{"formula": "single interstitial Bi atom in a-SiO2", "case": "q = +3, midgap Fermi level, mean over the most stable site in each supercell", "xc": "r2SCAN+rVV10 on r2SCAN geometries", "remark": "not checked against measurements; a learned potential made the glass", "solution energy referenced to bulk Bi [eV]": 6.52, "solution energy relative to a free bismuth atom [eV]": 3.97}
{"formula": "gaseous Pb(OtBu)2", "xc": "PBE0-D3(BJ)", "molecular dipole moment [D]": 2.70, "highest occupied molecular orbital (HOMO) energy [eV]": -6.94, "calculated HOMO-LUMO energy gap [eV]": 4.94, "E_ZPE [kJ mol⁻¹]": 655.5, "S°(298 K) [J/(mol K)]": 522, "ω of the strongest IR band (harmonic) [cm^-1]": 983}